(311)-oriented magnesium silicide surface (Fm-3m, no. 225), 11.4 Å film
functional: rSCAN
remark: doubtful: it includes the strain energy of another functional's geometry
surface formation energy: 1.26 J/m^2

Zn3IrSc4 (P4/mmm, no. 123), neutral Ir vacancy, 32-atom cell
functional: vdW-DF-C09
N(E) within ~0.4 eV of EF: 0.688 states/eV per atom

NiPd2 (Immm, no. 71)
functional: SOGGA
net magnetic moment μ: 0.49 μB/atom

CdHgZn2Te4 (Cm), (010) surface, 4.4 Å film
functional: hybrid DFT (HSE06)
avg. NN distance rNN: 2.628 Å
slab thickness between the outermost nuclei: 3.156 Å
minimum interatomic distance: 2.581 Å

Ni12W2Re (I4/m, no. 87)
functional: MACE-MPA-0 (machine-learned potential)
ΔEf: -0.09 eV atom⁻¹

Ag5Sn2 (P-1)
functional: WC
N(E) within ~0.4 eV of EF: 0.311 states/eV per atom

1T-palladium diselenide, Ni substituting for Pd, 1 in 9
functional: DFT (PBEsol)
N(E) within ~0.4 eV of EF: 0.408 states/eV per atom

VTi10Sb5 (C2, no. 5), neutral Ti vacancy (15-fold site), 32-atom cell, from the pure elements
functional: DFT (PBEsol)
energy of formation: 2.03 eV

Al5Ag3 (P2/m, no. 10), neutral Al antisite on the Ag site (next to 5 Ag and 7 Al), 32-atom cell, Ag-rich
functional: r2SCAN+rVV10
energy of formation: 0.27 eV

SrSi2-type barium disilicide, Eu substituting for Ba, 1 in 8
functional: DFT (PBEsol)
lattice parameter a: 6.625 Å
average of the 8 shortest interatomic distances from the doping site: 3.265 Å
volume change per atom: -1.695 %

(100)-oriented AlIr2TiY surface (I-4m2, no. 119), 4.0 Å film
functional: DFT (PBEsol)
surface formation energy: 1.79 J/m^2

In6NP5 (Pmm2, no. 25), neutral N interstitial, 24-atom cell, from the pure elements
functional: DFT (r2SCAN)
energy of formation: 1.80 eV

BaAg8Te6 (R-3)
functional: MVS
N(E) within ~0.4 eV of EF: 0.508 states/eV per atom

Sc2GeS (R-3m, no. 166), As substituting for S, 1 in 7
functional: DFT (r2SCAN)
N(E) within ~0.4 eV of EF: 0.299 states/eV per atom

(110)-oriented Al2Ga2InN5 surface (I4mm, no. 107), 6.4 Å film
functional: DFT (r2SCAN)
EA: 3.85 eV

(101)-oriented Ga4Cr2Sc surface (I4/mmm, no. 139), 3.9 Å film
functional: PBEsol+SOC
workfunction: 4.59 eV

(11-20)-oriented Pd3Pt surface (P-6m2, no. 187), 8.2 Å film
functional: DFT (r2SCAN)
workfunction: 4.90 eV

H6AlO4I (C2/c), Ge substituting for Al, 1 in 4
functional: r2SCAN+D3(BJ)
calculated HOMO-LUMO energy gap ΔEHL: 1.096 eV

Ga2InTe3, two-dimensional (2D) nanosheet
functional: DFT (r2SCAN)
calculated widest gap in the density of states around EF: 1.763 eV
calculated HOMO-LUMO energy gap ΔEHL: 1.763 eV

MAX-phase niobium gallium carbide, Fe substituting for Ga, 12.5% Fe
functional: v2-sregTM
remark: doubtful
net magnetic moment of the simulation cell (spin only): 2.573 Bohr magnetons

Cd4GeSe6 (Cc, no. 9), Li substituting for Cd (site 2 of 4), 1 in 16
functional: DFT (PBEsol)
substitution energy E_sub: -0.06 eV

WTa4C5, (100) thin film, about 14 Å thick ({211} on the underlying cubic axes), with Hf for the outermost Ta
functional: DFT (PBEsol)
N(E) within ~0.2 eV of EF: 0.368 states/eV per atom

Sc5Sb3S (P-31m), Cl substituting for S, 1 in 6
functional: DFT (r2SCAN)
substitution energy E_sub: 0.80 eV

CdTa5S12 (P31m, no. 157), middle pair
functional: rev-vdW-DF2
N(E) within ~0.4 eV of EF: 0.357 states/eV per atom

Cu2NiSr (R3m, no. 160), neutral Ni vacancy, 32-atom cell, from the pure elements
functional: hybrid DFT (HSE06)
remark: doubtful: it includes the strain energy of another functional's geometry
energy of formation: 0.30 eV

Hf2NiAl3 (P63/mmc)
functional: TASK
N(E) within ~0.4 eV of EF: 0.689 states/eV per atom

Al2TiSrBa2O9 (P-3m1, no. 164)
functional: MS2
remark: doubtful: it includes the strain energy of another functional's geometry
ΔEf: -2.94 eV atom⁻¹

GaCo6Sc8Ge (I4/mmm, no. 139)
functional: DFT (r2SCAN)
net magnetic moment μ: 0.16 μB/atom

In7P6As (R3m, no. 160), Cd substituting for In (site 2 of 7), 1 in 21
functional: DFT (r2SCAN)
substitution energy E_sub: 1.11 eV

copper(II) oxide (P42/mmc, no. 131), Ge substituting for O, 25% Ge
functional: MS2
N(E) within ~0.4 eV of EF: 0.146 states/eV per atom

MoTa2N3 (P-6m2, no. 187), As substituting for N (next to 6 Ta), 1 in 12
functional: vdW-DF-C09
remark: doubtful: it includes the strain energy of another functional's geometry
substitution energy E_sub: 6.06 eV

hafnium tungstate (P-3m1, no. 164), Ta substituting for W, 1 in 6
functional: DFT (r2SCAN)
remark: doubtful
substitution energy E_sub: 0.82 eV